surface step H₂* → 2 H* over the Si-terminated (112) facet of the tetragonal polymorph of WSi₂ carrying 9.6 Cl per nm², 1.24 nm² surface supercell | harmonic transition-state theory on RPBE//rev-vdW-DF2 (remark: a stray imaginary mode, so a lower structure may lie near; the surface itself rearranges; the layer rearranges into a lower form than its reference; the barrier may be far too high, as the path may not begin at the reactant's lowest pose; the saddle has no imaginary mode on a rigid slab; counts from the reactant's rearranged layer; the search may have missed a lower arrangement of the layer; may include a further rebuilding of the surface; DFT didn't follow the whole path) | log10 k_fwd (s⁻¹) at 200 °C -0.7 | log10 k_fwd (s⁻¹) at 300 °C 1.1 | log10 k_fwd (s⁻¹) at 400 °C 2.3
H₂ on CH₂CHCHCH₂/Mo(110) at a precoverage of 1.8 CH₂CHCHCH₂/nm², 1.12 nm² surface supercell | rev-vdW-DF2 (remark: the layer has a lower arrangement that the search missed) | shortest H-Mo distance (adsorbate H, surface Mo) 1.89 Å | r(H–H) within the adsorbate 0.89 Å
gallium zinc oxide (amorphous, 2 Ga per 1 Zn), O atom (bonded to 3 Ga; 2.85 Å from the defect) at an O vacancy with one H 3.5 Å away (charge -1; as H on metal; the missing O was bonded to 2 Ga and 1 Zn; the metals nearest to the vacant site are Ga at 1.3 Å, Ga at 1.8 Å, Zn at 2.1 Å, Ga at 3.2 Å and Ga at 3.5 Å) | HSE06 on r2SCAN geometries (remark: such values missed their lab check; a learned potential made the glass; metals trap two of the electrons) | C_Q(¹⁷O) 6.17 MHz
outward diffusion of P at the Si/Ti-terminated C54-TiSi2(131) surface, axes a < b < c, 1.4 P atoms/nm², from its most stable site 2.15 to 4.3 Å deep to that up to 2.15 Å deep | rev-vdW-DF2 (remark: not checked against measurements; metastable, as a structure with a displaced host atom lies over 1 eV lower; the saddle leads to a state with a displaced host atom; not the effective barrier, as the route passes a lower minimum that would trap the atom) | energy of the saddle point relative to the starting site, without zero-point energy 0.09 eV
α-cristobalite SiO₂(101) slab with 4.9 single Si–OH groups per square nanometer of surface, reaction Ta-O-H* + TiCl4 → Ta-O-TiCl3* + HCl (next cycle's ligand exchange; following O-H* + TaCl5 → O-TaCl4* + HCl and then O-TaCl4* + H2O → O-TaCl3(OH)* + HCl and then O-TaCl3(OH)* + H2O → O-TaCl2(OH)2* + HCl and then O-TaCl2(OH)2* + H2O → O-TaCl(OH)3* + HCl and then O-TaCl(OH)3* + H2O → O-Ta(OH)4* + HCl; the grafted Ta is bonded to one O and one OH of the surface), 1.63 nm² surface cell | HSE06-D3(BJ)//r2SCAN+rVV10 (remark: not checked against measurements) | energy of adsorption of the unreacted species (exothermic taken as negative) -1.51 eV | reaction energy from separated reactants to separated products -0.83 eV | net energy change for adsorption plus surface reaction, starting from separated reactants and excluding product desorption -0.81 eV | desorption energy E_des of the gaseous product -0.02 eV
hafnon (hafnium orthosilicate), vacancy–titanium defect pair (V(O)–Ti(Hf)), charge state +1, total spin 1/2, point group approx. Cs | PBEsol on HSE06 geometries | total net spin on hafnium atoms 0.04 electrons | total net spin on oxygen atoms 0.10 electrons | total net spin on silicon atoms 0.01 electrons | total net spin on titanium atoms 0.86 electrons
LaF3(0001), ligand transfer F* + Al(CH3)2(OCH3) → OCH3* + AlF(CH3)2, which hands OCH3 to a top La atom (originally bonded to 9 F), 1.33 nm² cell | r2SCAN+rVV10 (remark: other bonds change too) | TS Bader partial charge on the reacting F atom -0.88 e | TS Bader partial charge on the reacting Al atom 2.47 e | TS Bader partial charge on the reacting O atom -1.23 e
amorphous LaAlO₃ network, reaction La-O + H2 → La-H + H-O of one molecule with one La-O bond, attack at La in 6-fold O coordination, breaking a typical 2.68 Å bond to O, which has 1 Al and 3 La nearest neighbors and bond angles of 92°, 100° and 141° with that bond | transition-state theory on r2SCAN+rVV10 (remark: not checked against measurements; a learned potential made the glass; other bonds change too; may be several orders of magnitude too high; the search is unsure in glasses with a metal; the attacked bond doesn't fully break; no tunnelling or back reaction) | log₁₀ k (k in s⁻¹, from the reactant complex, 25 °C) -6.0 | log10(r/s⁻¹) for the per-bond rate r at 25 °C and an equilibrium gas pressure of 1 bar -29.1
SiH₂Cl₂* → SiHCl₂* + H* step on Ni-terminated δ-Ni₂Si(100), indexed with b < a < c, at an Cl precoverage of 5.7 nm⁻², 1.05 nm² surface supercell | r2SCAN+rVV10//rev-vdW-DF2 (remark: the same calculation in rev-vdW-DF2 missed its lab check on clean surfaces' barriers; the layer rearranges into a higher form than its reference, and a lower one may exist) | reaction barrier measured from the adsorbed reactant 0.38 eV | reverse activation barrier from the separately adsorbed products 0.63 eV
gallium(III) nitride, tantalum atom occupying a gallium lattice site, charge +1, spin 1/2, about Cs symmetry, nucleus: Ga with 4 N at 1.93 to 1.97 Å, 3.28 Å from the atom with the most spin, mean of 2 alike | r2SCAN on HSE06 geometries | ⁶⁹Ga quadrupole coupling constant 12.5 MHz | net unpaired spin inside the atomic Voronoi polyhedron 0.008 electrons
aluminum nitride, phosphorus atom occupying an aluminum lattice site, total magnetization (μB): 1 for q = +1, 0 for q = 0, metastable minimum for q = +1 | r2SCAN meta-GGA (remark: one charge is never the lowest (negative U); such values missed their lab check) | reorganization energy in charge state +1, from the optimized geometry of charge state 0 1.37 eV | S_HR in charge state +1, from the geometry of charge state 0 30 | effective phonon energy ħΩ in charge state +1, along the +1/0 configuration coordinate 41 meV | reorganization energy in charge state 0, from the optimized geometry of charge state +1 1.68 eV | S_HR in charge state 0, from the geometry of charge state +1 27 | effective phonon energy ħΩ in charge state 0, along the +1/0 configuration coordinate 58 meV
a 4-atom Sb cluster on TiN(111), with a full layer of O in the places of the next N, lowest form found, unreacted with the surface | GGA-PBEsol (remark: the same calculation in r2SCAN+rVV10 missed its lab check; an idealized termination) | per-atom dissociation energy of the supported cluster into isolated adatoms 1.62 eV | ΔE for detaching one adatom to infinite separation on the surface 2.14 eV | average binding energy per atom of the supported cluster, free-atom reference (positive = bound) 2.66 eV | fragmentation energy into adsorbed clusters of 2 and 2 atoms 2.73 eV
In-Ga-Zn oxide (amorphous, 3:1:1 metal atomic ratio), In atom (neighbours O at 2.09, 2.12, 2.17, 2.24 and 2.25 Å; nearest metal Ga at 2.97 Å; 6.62 Å from the defect) at an O vacancy holding one H (charge 0; as H on metal; the missing O was bonded to 2 In and 2 Zn; nearest metals Zn at 1.9 Å, In at 2.3 Å, In at 2.3 Å, Zn at 2.5 Å and Zn at 3.1 Å) | LAK on r2SCAN geometries (remark: not checked against measurements; a learned potential made the glass; it may ionize in a larger cell; the isotropic part lacks core polarization; this form is never the stable one in HSE06) | ¹¹⁵In isotropic hyperfine coupling constant 85.0 MHz | principal ¹¹⁵In hyperfine coupling constant of least magnitude 84.0 MHz | principal ¹¹⁵In hyperfine coupling constant of intermediate magnitude 84.0 MHz | A_max(¹¹⁵In) (hyperfine principal value of largest magnitude) 87.0 MHz
gallium zinc oxide (amorphous, 5 Ga per 1 Zn), Ga atom (bonded to 4 O; 3.50 Å from the defect) at an O vacancy holding one H (charge +1; as H on metal; the missing O was bonded to 3 Ga; nearest metals Ga at 1.9 Å, Ga at 2.0 Å, Ga at 2.1 Å, Ga at 3.0 Å and Ga at 3.5 Å) | r2SCAN meta-GGA (remark: such values missed their lab check; a learned potential made the glass) | ⁷¹Ga QCC (C_Q) -18.1 MHz | asymmetry parameter η of the electric field gradient tensor 0.67
ferroelectric orthorhombic hafnia, silicon–carbon defect pair (Si(Hf)–C(O)), charge +1, spin 1/2, on the O site with 4 Hf at a mean 2.18 Å, about C1 symmetry, nucleus: O with 1 C at 1.43 Å and 3 Hf at 2.13 to 2.36 Å, 1.43 Å from the atom with the most spin | HSE06 hybrid DFT (remark: the electron may be partly the host's own) | site-projected net spin of p character (PAW sphere) 0.058 electrons
clean amorphous InGaZnO₄, C atom (bonded to 3 H and Si; one of 3 alike) of intact adsorbed SiMe3(NMe2), adsorption density 0.86 nm⁻² | PBEsol ΔSCF on r2SCAN+rVV10 geometries (remark: not checked against measurements; one small patch, and a learned potential made the glass) | shift in carbon 1s binding energy from its value for C bonded to 3 H and one Si in N,N-dimethyltrimethylsilylamine vapour 0.24 eV
surface reaction cyclo[CH(SiCl₂)CHCHCHCH]* → (C5H5)* + SiCl₂* over the Si-terminated (110) plane of Mo₅Si₃ | harmonic transition-state theory on RPBE//rev-vdW-DF2 | log10 k_fwd (s⁻¹) at 200 °C 4.7 | log10 k_fwd (s⁻¹) at 300 °C 6.3 | log10 k_fwd (s⁻¹) at 400 °C 7.4 | log10 k_b (s⁻¹ per site, unit coverages) at 300 °C 7.0
slab model of the orthorhombic Pca21 Hf₀.₅Zr₀.₅O₂ (001) surface (free-standing, 8 cation layers), polarized along c, alternating planes of hafnium and zirconium, F⁻ attached to the positive face and fluorine substituted for oxygen on the negative face, 1 of each per 26 Å² | PBEsol on r2SCAN+rVV10 geometries (remark: not checked against measurements; rough, as the bare film leaves this phase) | ΔE_rxn per surface charge pair for bare slab + HF → modified slab + H₂O -1.197 eV
aqueous etching of the Hf–O linkage of the cluster Hf(OH)₃-OZr(OH)₃, a model of doped or mixed HfO₂, by H₃PO₄, 3 additional explicit water molecules, 1 M etchant, pathway in which the metal first binds the incoming group | ωB97M-V/C-PCM//B3LYP-D4 (remark: this method missed its lab check; in ωB97M-V/SMD it lies below a neighboring minimum, so is no barrier from that side; a structure keeps a stray imaginary mode; includes the metal's uptake of water; the metal may hold too few waters; forms with a further bridge, which can be much lower, were left out) | Gibbs free energy of the second transition state (H transfer) relative to the separated reactants at 25 °C -141.7 kJ/mol
In-Ga-Zn oxide (amorphous, 2:3:1 metal atomic ratio), O atom (bonded to 2 Ga and 1 Zn at 1.83 to 1.99 Å), defect-free quenched configuration #5 | r2SCAN with semicore states (remark: such values missed their lab check; a learned potential made the glass) | C_Q(¹⁷O) -3.24 MHz
AbBcBbA BcCaCcB-stacked bilayer WSi₂N₄ with parallel layer orientation, ε_biaxial = +4%, registry given bottom first, anions in caps | rev-vdW-DF2 (remark: not checked against measurements) | calculated energy band gap 0.98 eV
Ta2N in P-31m, Sb migration by the interstitial mechanism | r2SCAN meta-GGA | net atomic charge of Sb from Bader analysis, lowest-energy state -0.96 e | Sb magnetic moment in the lowest-energy configuration 0 μB | relaxation volume in the lowest-energy state 27.8 Å3 | minimum Sb-Ta distance in the ground state 2.50 Å | minimum Sb-N distance in the ground state 3.17 Å
an SnS-type monolayer of PbGeS2 (Ge and S above, Pb and S below), uniform polarization reversal at fixed lattice | HSE06 on r2SCAN+rVV10 geometries (remark: not checked against measurements; not at this method's own saddle) | polarization switching barrier 207.79 meV per 4-atom cell
regular Ge-Ge bond with added 2 H near the interface of GeO₂ on Ge(001) (model 2), 0.0 angstroms inside the germanium from interface 1 | HSE06 hybrid DFT (remark: one site in one model; the defect moves or rebonds away from this site; not checked against measurements) | binding energy (positive if bound) relative to 2 separate atoms of interstitial H 8.6 Å into the Ge (Fermi level at the VBM of Ge) 2.79 eV | binding energy (positive if bound) relative to 2 separate atoms of interstitial H 8.6 Å into the Ge (Fermi level at mid-gap of Ge) 3.46 eV | binding energy (positive if bound) relative to 2 separate atoms of interstitial H 8.6 Å into the Ge (Fermi level at the CBM of Ge) 2.82 eV
gas-phase dissociation Nb(tBu)F4⁻ → NbF4⁻ + tBu | ωB97M-V//ωB97X-D3(BJ) (remark: not checked against measurements) | ΔE_diss(0 K) 2.03 eV
inverse spinel zinc orthostannate in P4₁22, #91, titanium atom occupying a tin lattice site | r2SCAN with HSE06 band edges (remark: this method missed its lab check) | sole stable charge state 0.00 e
aqueous reaction CH3C(O)OOH + H10Si5 (SMILES [SiH2]1[SiH2][SiH2][SiH2][SiH2]1) → CH3COOH + H10OSi5 (SMILES O1[SiH2][SiH2][SiH2][SiH2][SiH2]1), un-ionized molecules at 1 M in pure water, without explicit solvation | ωB97M-V/SMD//B3LYP-D4 (remark: checked against only a few measurements) | reaction Gibbs energy Δ_rG at 25 °C -490.8 kJ/mol | ΔE_rxn (electronic) -500.8 kJ/mol
ML WS₂, one impact of a neutral 25 eV H atom, incident along the normal, aimed at a point 0.1 Å from the highest W atom, on a line that passes 1.77 Å from S at the top and 1.80 Å from S at the top, slab at 0 K, at the moment of the greatest force on the projectile | RPBE on r2SCAN geometries (remark: not checked against measurements; one trajectory, not a mean) | potential energy V (zero for the slab at rest with the projectile far away) 24.85 eV
bare IrO2(110), etch step *OH + *OH → *O + H2O(g) (H2O forming from OH and a neighbouring OH; once the site has reacted with 2 HF), 1.20 nm² cell | transition-state theory on rev-vdW-DF2//r2SCAN+rVV10 (remark: not checked against measurements; its electronic state is in doubt; the initial surface may have a lower form; the products lie above the transition state) | log10(k [s⁻¹]) of the activated step at 25 °C -24.8 | log10(k [s⁻¹]) of the activated step at 250 °C -8.1 | log10(k [s⁻¹]) of the activated step at 600 °C 0.8
baddeleyite (zirconium dioxide), tin atom occupying a zirconium lattice site, charge -1, spin 1/2, about C1 symmetry, nucleus: O with 2 Zr at 2.01 to 2.12 Å and 1 Sn at 2.07 Å, 2.07 Å from the atom with the most spin | r2SCAN on HSE06 geometries (remark: this charge is never the stable one; in a test radical the isotropic part was over 25% off the all-electron value) | isotropic part of the ¹⁷O hyperfine tensor -61.8 MHz | anisotropic part b of the ¹⁷O hyperfine interaction (A∥ = a_iso + 2b) -8.96 MHz
gas-phase ion-pair formation e⁻ + BCl(NMe2)2 → BCl(NMe2)⁻ + NMe2⁺ (rearranged) + e⁻ | B2GP-PLYP-D3(BJ)//ωB97X-D3(BJ) (remark: not checked against measurements) | minimum energy thermochemically required for the reaction at 0 K 10.00 eV
In-Ga-Zn oxide (amorphous, 2:1:3 metal atomic ratio), O atom (bonded to 2 In and 2 Zn; 3.91 Å from the defect) at interstitial H (charge -1; as a hydroxyl; nearest metals Zn at 2.2 Å, In at 2.4 Å, In at 2.6 Å, Zn at 2.7 Å and Zn at 2.8 Å) | HSE06 on r2SCAN geometries (remark: such values missed their lab check; a learned potential made the glass; it may ionize in a larger cell; metals trap two of the electrons, and in HSE06 such forms are almost never as stable as charge +1) | C_Q(¹⁷O) 2.84 MHz